Computed values

[RPBE-D3//r2SCAN+rVV10] Mo(C₆H₆)₂ on amorphous Si₃N₄ (4.3 NH₂ and 4.3 NH per nm²), molecularly adsorbed at 0.86 per nm² (remark: not checked against measurements; one small patch, and a learned potential made the glass; the surface is metastable, as it has a lower form): ΔE_ads (negative means binding) = -0.86 eV
[ωB97M-V//PBE0-D3(BJ)] gas-phase reaction PH2(tBu) + HF → PH2F + isobutane: reaction enthalpy at 298 K = -28.6 kJ/mol, free energy change ΔG for the reaction at 298 K, 1 bar = -35 kJ/mol, free energy change ΔG for the reaction at 500 K, 1 bar = -38 kJ/mol, free energy change ΔG for the reaction at 700 K, 1 bar = -40 kJ/mol
[DD-r2SCAN] beta-gallia (space group C2/m, no. 12), Cᵢ, net spin moment: 0 μB for charge 0, 1 μB for charge -1, metastable defect configuration for charge 0 (remark: a lower electronic state was found; such values missed their lab check): E_abs for electron photoemission to the conduction band from q = -1 (vertical) = 3.07 eV
[binary-encounter-Bethe (BEB) theory on Hartree-Fock orbitals with an ωB97M-V threshold] gaseous As(SiH3)2, name: bis(silyl)arsenic (remark: not checked against measurements): peak value of the total electron ionisation cross-section Q_ion = 13.0 Å², incident electron energy at maximum ionization cross section = 57 eV
[optB88-vdW//rev-vdW-DF2] atomic I adsorbed on Co(0001) (remark: the same calculation in rev-vdW-DF2 missed its lab check): binding energy to the surface (negative if bound) = -3.20 eV, ΔEf [HI(g)/H₂(g) reference] = -2.12 eV
[ωB97M-V//ωB97X-D3(BJ)] gas-phase reaction TiCl₄ + CH₃OH → Ti(CH₃O)Cl₃ + HCl: Eckart tunneling correction factor for the highest transition state at 100 °C = 1.6, Eckart tunneling correction factor for the highest transition state at 200 °C = 1.3, Eckart tunneling correction factor for the highest transition state at 300 °C = 1.2, Eckart tunneling correction factor for the highest transition state at 400 °C = 1.2
[PBEsol (partly with r2SCAN force constants) + T-matrix and Boltzmann transport] 3C-silicon carbide, Ti_{C}, 1×10²⁰ cm⁻³ defects in the +2 charge state, Ti displaced on relaxation into an interstitial–vacancy-like pair, without phonon–carrier scattering (remark: the same calculation in r2SCAN missed its lab check on dopants that give free carriers; the defect's scattering is probably a little low; from a small supercell, whose images affect the defect strongly): average inverse relaxation time for phonon-defect scattering at 2 THz (force-constant change ΔK only) = 0.53 ns⁻¹, average inverse relaxation time for phonon-defect scattering at 3 THz (force-constant change ΔK only) = 3.4 ns⁻¹, average inverse relaxation time for phonon-defect scattering at 4 THz (force-constant change ΔK only) = 17 ns⁻¹, average inverse relaxation time for phonon-defect scattering at 6 THz (force-constant change ΔK only) = 250 ns⁻¹, average inverse relaxation time for phonon-defect scattering at 8 THz (force-constant change ΔK only) = 210 ns⁻¹, average inverse relaxation time for phonon-defect scattering at 12 THz (force-constant change ΔK only) = 230 ns⁻¹
[r2SCAN+rVV10] one Na atom on free-standing monolayer 1H-WSe2 with two neighbouring empty Se columns, where it lands, in a periodic sheet of 77 atoms: HOMO level, with the atom-side vacuum level as zero = -4.62 eV, lowest unoccupied level relative to vacuum on the atom side = -4.14 eV
[LC-ωPBE-D3(BJ)/SMD//B3LYP-D4 with no outer waters and a literature proton hydration energy] 2-electron reduction of [SnF₃(H₂O)₃]⁺ to [SnF₃]⁻ and 3 H₂O in aqueous solution (remark: the same calculation in ωB97M-V/SMD missed its lab check; the method's mean absolute error on like measurements is 0.44 V): standard electrode potential vs SHE = 0.36 V
[ωB97M(2)//PBE0-D3(BJ)] gas-phase reaction W(OMe)6 → WH(OMe)5 + HCHO (remark: not checked against measurements): reaction enthalpy at 298 K = 186.5 kJ/mol
[HISS] missing oxygen atom in amorphous In-Ga-Zn oxide with In, Ga and Zn in the atomic ratio 1:4:1, 174-atom cell, configuration 6 (remark: a learned potential made the glass; not checked against measurements): depth of the thermodynamic transition level ε(+2/0) below the CBM, using the most stable site for each charge = 0.55 eV
[ωB97M-V/SMD//B3LYP-D4] splitting of the Si–Br bond in SiH₂(SiH₃)–Br (a cluster mimicking Si after halogen-based etching) by molecular water under aqueous conditions, associative pathway in pure water, 3 extra explicit H2O (remark: this method missed its lab check; no saddle was found, so a constrained structure stands in for it): free energy of the Si–O bond-forming transition state TS1 relative to the isolated reactants at 25 °C = 24.5 kJ/mol
[HSE06] HfO₂/SiO₂ on (001) Si₀.₇₅Ge₀.₂₅ coherently strained to silicon, Si atom (bonded to 3 O at 1.62 to 1.67 Å and 1 Si at 2.52 Å; 1.4 Å from the defect's centre; 2.4 Å into the amorphous SiO2 from the Si0.75Ge0.25/SiO2 interface at the channel's upper face) at an O vacancy (charge 0; 2.2 Å into the amorphous SiO2 from the Si0.75Ge0.25/SiO2 interface at the channel's upper face) in a stack (remark: one small model of the interface; the alloy is an ordered stand-in): net charge on Si from ground-state IAO population analysis = 1.38 e
[rev-vdW-DF2] Si(CH₃)₂(N(CH₃)₂) adsorbed on the Mo(110) surface (remark: this method missed its lab check): ΔEf [CH₄(g)/NH₃(g)/SiH₄(g)/H₂(g) reference] = -0.09 eV
[r²SCAN] amorphous InGaZnO4, Ga atom (bonded to 4 O; 3.27 Å from the defect) at interstitial H (charge +1; as a hydroxyl; nearest metals Ga at 2.5 Å, In at 2.6 Å, In at 2.8 Å, Zn at 2.8 Å and Ga at 2.8 Å) (remark: such values missed their lab check; a learned potential made the glass): ⁷¹Ga C_Q = -12.9 MHz, asymmetry parameter of the nuclear quadrupole interaction = 0.26
[transition-state theory on r2SCAN+rVV10] amorphous Al₂O₃ with 7.2×10¹⁴ OH/cm², Si3H8 adsorbed, at a gas pressure of 10 Pa, in a 1.11 nm² simulation cell (remark: not checked against measurements; includes a surface proton's move; one patch of a glass that a learned potential made; the slab has a lower form): log10(equilibrium coverage) of the molecularly adsorbed species at 250 °C, as a fraction of sites and with reactions neglected = -6.1
[rev-vdW-DF2] the reaction CH2N* → HCN* + H* on Si-terminated tetragonal MoSi2(112) (remark: the barrier may be too low, as DFT didn't follow the whole path): C-H bond length in the transition state (breaking bond) = 1.69 angstrom, magnitude of the imaginary vibrational wavenumber at the saddle point, slab kept rigid = 606 cm⁻¹, Bader charge on the adsorbate in the transition state (net) = -2.06 e, E_ZPE(TS) − E_ZPE(IS) = -0.19 eV
[r2SCAN+rVV10] a free-standing (0001) film of 6 cation layers cut from wurtzite (P63mc) AlN, 2×2 cell, with 2 × (OH⁻ added on the positive face and H⁺ added on the negative face) per 33 Å² cell (remark: not checked against measurements): cation layer 1 effective coordination number (layers numbered from the +P face) = 4.1, cation layer 2 effective coordination number (layers numbered from the +P face) = 3.8, cation layer 3 effective coordination number (layers numbered from the +P face) = 3.9, cation layer 4 effective coordination number (layers numbered from the +P face) = 3.9, cation layer 5 effective coordination number (layers numbered from the +P face) = 3.9, cation layer 6 effective coordination number (layers numbered from the +P face) = 3.8
[rev-vdW-DF2] bare W(110), ordered monolayer of the amine C12H27N (R-NH2 → RNH2*, R = dodecyl) (remark: this kind of calculation missed its lab check): optimal packing density among 3.54, 4.04 and 4.72 (lowest energy per molecule) = 3.54 molecules/nm²
[r2SCAN+rVV10] rutile-type TiO₂ with 1 Be and 1 W substituted on the Ti sublattice per 8-formula-unit cell, energetically preferred among sampled configurations, mechanically free, P1 structure (remark: not checked against measurements; the rutile cell is partly reconstructed): fractional contribution of oxygen to the valence band edge = 0.97, normalised weight w_Ti at the conduction band edge = 0.71, normalised weight w_W at the conduction band edge = 0.22, normalised weight w_O at the conduction band edge = 0.07
[scalar-relativistic MP2] single gas-phase pair of neutral Fe and Hf atoms, zero of energy at infinitely separated atoms, lowest electronic state obtained (remark: not checked against measurements; lacks spin-orbit coupling, which matters here; less sure, as one determinant describes the pair poorly): interaction energy at a separation of 1.1 Å = 63.45 eV
[scalar-relativistic PBE0] isolated neutral Ca–Ca atom pair, zero of energy at infinitely separated atoms, lowest electronic state obtained (remark: not checked against measurements): interaction energy at a separation of 3 Å = 0.647 eV, interaction energy at a separation of 3.25 Å = 0.329 eV, interaction energy at a separation of 3.5 Å = 0.023 eV, interaction energy at a separation of 3.75 Å = -0.131 eV
[r2SCAN+rVV10] TiN(100) slab, initially bare, with F surface coverage of 11.2 atoms per square nanometre, 0.71 nm² supercell (remark: from a provisional projection; the slab may be too thin): initial-state average ICOHP of the back bonds to N left unbroken, for surface Ti that gains 1 added F neighbors = -3.52 eV, post-modification mean ICOHP of surviving back bonds to N at surface Ti bonded to 1 added F = -2.91 eV
[HSE06 ΔSCF on r2SCAN+rVV10 geometries] amorphous HfO2 with 6.7 OH per nm², Si atom (bonded to N and 3 C) of intact adsorbed SiMe3(NMe2), coverage 0.84 per nm² (remark: its lab check passed, but had no case like this; one small patch, and a learned potential made the glass): Si 2p3/2 core-level binding energy (CLBE, from the surface's pre-adsorption vacuum level, aligned to one measured peak) = 105.42 eV